We ran r²SCAN on CuPt<sub>2</sub>Se<sub>4</sub> (P2/m) and found that its nearest-neighbour bond length d(Cu–Se) is 2.41 Å and its nearest-neighbour bond length d(Pt–Se) is 2.45 Å.
We ran r2SCAN+U on MnFeO(BO3) (Pnma) and found that its nearest-neighbour bond length d(B–O) is 1.35 Å, its nearest-neighbour bond length d(Fe–O) is 2.01 Å and its nearest-neighbour bond length d(Mn–O) is 2.08 Å.
When Ca<sub>2</sub>PdAl<sub>3</sub> (R-3m) is calculated with r²SCAN, the nearest-neighbour bond length d(Pd–Al) is 2.77 Å and the nearest-neighbour bond length d(Ca–Al) is 3.24 Å.
We ran r²SCAN on MgZr(PO<sub>4</sub>)<sub>2</sub>·4H<sub>2</sub>O (P-1) and found that its nearest-neighbour bond length d(H–O) is 0.97 Å, its nearest-neighbour bond length d(P–O) is 1.52 Å, its nearest-neighbour bond length d(Mg–O) is 2.02 Å and its nearest-neighbour bond length d(Zr–O) is 2.05 Å.
We ran r2SCAN+rVV10 on KTl<sub>5</sub>Cl<sub>6</sub> (C2/m) and found that its nearest-neighbour bond length d(K–Cl) is 3.09 Å and its nearest-neighbour bond length d(Tl–Cl) is 3.16 Å.
We ran r²SCAN on Sc<sub>4</sub>Rh<sub>2</sub>CuAu (R-3m) and found that its nearest-neighbour bond length d(Sc–Cu) is 2.77 Å, its nearest-neighbour bond length d(Sc–Rh) is 2.77 Å and its nearest-neighbour bond length d(Sc–Au) is 2.85 Å.
We ran r²SCAN on Ti<sub>2</sub>PdAl<sub>8</sub> (P4/mmm) and found that its nearest-neighbour bond length d(Pd–Al) is 2.51 Å, its shortest Al–Al bond length is 2.77 Å and its nearest-neighbour bond length d(Ti–Al) is 2.78 Å.
When TlSrSCl (R3m) is calculated with r2SCAN+rVV10, the nearest-neighbour bond length d(Sr–S) is 2.93 Å, the nearest-neighbour bond length d(Sr–Cl) is 2.94 Å and the nearest-neighbour bond length d(Tl–S) is 3.03 Å.
When Rb<sub>2</sub>TlNiF<sub>6</sub> (R-3) is calculated with r2SCAN+U, the nearest-neighbour bond length d(Ni–F) is 1.94 Å, the nearest-neighbour bond length d(Tl–F) is 2.19 Å and the nearest-neighbour bond length d(Rb–F) is 2.84 Å.
We ran r2SCAN+rVV10 on NaPb2AcSe4 (I4/mmm) and found that its nearest-neighbour bond length d(Na–Se) is 3.07 Å, its nearest-neighbour bond length d(Ac–Se) is 3.08 Å and its nearest-neighbour bond length d(Pb–Se) is 3.08 Å.
We ran r2SCAN+U on NiV2(PO4)3 (P-1) and found that its nearest-neighbour bond length d(P–O) is 1.50 Å, its nearest-neighbour bond length d(V–O) is 1.86 Å and its nearest-neighbour bond length d(Ni–O) is 2.09 Å.
We ran r2SCAN+rVV10 on Rb<sub>2</sub>Au<sub>2</sub>ThSe<sub>4</sub> (C2/m) and found that its nearest-neighbour bond length d(Au–Se) is 2.59 Å, its nearest-neighbour bond length d(Th–Se) is 2.94 Å and its nearest-neighbour bond length d(Rb–Se) is 3.39 Å.
When AsP<sub>3</sub> (Pm) is calculated with r2SCAN+rVV10, the shortest P–P bond length is 2.24 Å and the nearest-neighbour bond length d(As–P) is 2.33 Å.
We ran r2SCAN+U on Sr<sub>2</sub>NbVO<sub>6</sub> (I4/m) and found that its nearest-neighbour bond length d(Nb–O) is 1.98 Å, its nearest-neighbour bond length d(V–O) is 1.98 Å and its nearest-neighbour bond length d(Sr–O) is 2.63 Å.
We ran r²SCAN on Zr<sub>3</sub>Sn (Pm-3m) and found that its nearest-neighbour bond length d(Zr–Sn) is 3.16 Å and its shortest Zr–Zr bond length is 3.16 Å.
We ran r2SCAN+rVV10 on Y<sub>6</sub>Te<sub>5</sub>S (C2/m) and found that its nearest-neighbour bond length d(Y–S) is 2.66 Å and its nearest-neighbour bond length d(Y–Te) is 3.04 Å.
We ran r2SCAN+U on YMnFeO5 (Pbam) and found that its nearest-neighbour bond length d(Fe–O) is 1.88 Å, its nearest-neighbour bond length d(Mn–O) is 1.89 Å and its nearest-neighbour bond length d(Y–O) is 2.30 Å.
When Hg3SiS2F6 (P-3m1) is calculated with r2SCAN+rVV10, the nearest-neighbour bond length d(Si–F) is 1.70 Å and the nearest-neighbour bond length d(Hg–S) is 2.36 Å.
We ran r2SCAN+U on KTi3Si2O(PO4)6 (P-31c) and found that its nearest-neighbour bond length d(P–O) is 1.52 Å, its nearest-neighbour bond length d(Si–O) is 1.59 Å, its nearest-neighbour bond length d(Ti–O) is 1.93 Å and its nearest-neighbour bond length d(K–O) is 3.09 Å.
We ran r²SCAN on Ca<sub>5</sub>AuGa<sub>4</sub> (P4/mmm) and found that its nearest-neighbour bond length d(Ca–Au) is 3.13 Å and its nearest-neighbour bond length d(Ca–Ga) is 3.13 Å.
When Mg3In2Ga4 (C2/c) is calculated with r²SCAN, the shortest Ga–Ga bond length is 2.71 Å, the nearest-neighbour bond length d(Mg–Ga) is 2.85 Å and the nearest-neighbour bond length d(In–Ga) is 3.04 Å.
When LaPdGe (P-6m2) is calculated with r²SCAN, the nearest-neighbour bond length d(Pd–Ge) is 2.58 Å, the nearest-neighbour bond length d(La–Ge) is 3.14 Å and the nearest-neighbour bond length d(La–Pd) is 3.17 Å.
When LiNiBO3 (P-1) is calculated with r2SCAN+U, the nearest-neighbour bond length d(B–O) is 1.37 Å, the nearest-neighbour bond length d(Li–O) is 1.86 Å and the nearest-neighbour bond length d(Ni–O) is 2.00 Å.
We ran r²SCAN on Sr<sub>3</sub>Sn<sub>2</sub> (P4<sub>3</sub>2<sub>1</sub>2) and found that its shortest Sn–Sn bond length is 2.99 Å and its nearest-neighbour bond length d(Sr–Sn) is 3.38 Å.
When K<sub>3</sub>Tl<sub>4</sub>I<sub>8</sub> (C2/m) is calculated with r2SCAN+rVV10, the nearest-neighbour bond length d(Tl–I) is 3.23 Å and the nearest-neighbour bond length d(K–I) is 3.46 Å.
When V<sub>2</sub>MnFe (Fm-3m) is calculated with r²SCAN, the nearest-neighbour bond length d(V–Fe) is 2.58 Å and the nearest-neighbour bond length d(V–Mn) is 2.58 Å.
When Cs<sub>2</sub>NaAgF<sub>6</sub> (Fm-3m) is calculated with r²SCAN, the nearest-neighbour bond length d(Ag–F) is 2.09 Å, the nearest-neighbour bond length d(Na–F) is 2.33 Å and the nearest-neighbour bond length d(Cs–F) is 3.13 Å.
When K<sub>3</sub>Y<sub>2</sub>TiS<sub>6</sub> (C2/m) is calculated with r²SCAN, the nearest-neighbour bond length d(Ti–S) is 2.54 Å, the nearest-neighbour bond length d(Y–S) is 2.74 Å and the nearest-neighbour bond length d(K–S) is 3.12 Å.
When C<sub>14</sub>H<sub>10</sub>Br<sub>3</sub>N<sub>5</sub>O<sub>4</sub> (P-1) is calculated with r2SCAN+rVV10, the nearest-neighbour bond length d(H–N) is 1.01 Å, the nearest-neighbour bond length d(C–H) is 1.08 Å, the nearest-neighbour bond length d(C–O) is 1.25 Å, the nearest-neighbour bond length d(C–N) is 1.34 Å, the shortest C–C bond length is 1.37 Å and the nearest-neighbour bond length d(C–Br) is 1.90 Å.
When C<sub>17</sub>H<sub>16</sub>O<sub>2</sub> (P-1) is calculated with r2SCAN+rVV10, the nearest-neighbour bond length d(H–O) is 1.01 Å, the nearest-neighbour bond length d(C–H) is 1.08 Å, the nearest-neighbour bond length d(C–O) is 1.24 Å and the shortest C–C bond length is 1.39 Å.
We ran r2SCAN+rVV10 on RbSnI<sub>2</sub>Br (P2<sub>1</sub>/m) and found that its nearest-neighbour bond length d(Sn–Br) is 2.66 Å, its nearest-neighbour bond length d(Sn–I) is 2.98 Å and its nearest-neighbour bond length d(Rb–Br) is 3.42 Å.
We ran r2SCAN+rVV10 on CaAg<sub>2</sub>BiSb (P4/nmm) and found that its nearest-neighbour bond length d(Ag–Sb) is 2.63 Å, its nearest-neighbour bond length d(Ag–Bi) is 2.95 Å and its nearest-neighbour bond length d(Ca–Sb) is 3.40 Å.